DFT results

HfSnS₄ (I4̄) was studied in r²SCAN, where its electron effective mass m* equals 0.61 m_0. CdHg₃ZnTe₅ (Imm2) (at a pressure of 2 GPa) was studied in DFT-LDA, where its mean atomic volume equals 31.2 Å3/atom. Within HSE, MgSe₂ (R3̄m) (+1.2% (0001) biaxial strain) is found to have a minimum optical phonon frequency ω_min at the Γ point (imaginary modes negative) of 96.37 cm-1. CaZrN2 (R-3m) (at 4 GPa) was studied in r²SCAN, where its unit-cell parameter a equals 3.291 Å, its unit-cell parameter c equals 16.69 Å, its density equals 5.071 g/cm3, its mean distance to the closest neighbouring atom equals 2.303 Å, its shortest N nearest-neighbour distance equals 2.247 Å and its longest center-to-vertex distance in the N coordination polyhedron equals 2.473 Å. Within r2SCAN+D3(BJ)-ATM, Ba₃Lu₂O₇ (I4/mmm) (+2% (110) biaxial strain) is found to have an electronic DOS in a window of about ±0.4 eV centered on the Fermi energy of 0.940 states/eV per atom, an elastic strain energy of 7.917 meV/atom and a half-trace of the in-plane stress tensor (compression negative) of 3.507 GPa. Within GGA-PBEsol, TiMo₅Sb₂ (P4̄m2) (keeping the TiV₅Sb₂ lattice) is found to have an electronic DOS in a window of about ±0.2 eV centered on the Fermi energy of 0.493 states/eV per atom. Within HSE, Cu₂CdSiS₂Se₂ (Fmm2) (at a pressure of 0.5 GPa) is found to have a unit-cell parameter a of 7.880 Å, a unit cell dimension b of 7.952 Å, a unit-cell parameter c of 10.66 Å, a density of 4.869 g/cm3, a mean distance to the closest neighbouring atom of 2.278 Å and a shortest Cd nearest-neighbour distance of 2.583 Å. V₃PtN (Pm3̄m) was studied in HSE12s, where its minimum optical phonon frequency ω_min at the Γ point (imaginary modes negative) equals 155.8 cm-1.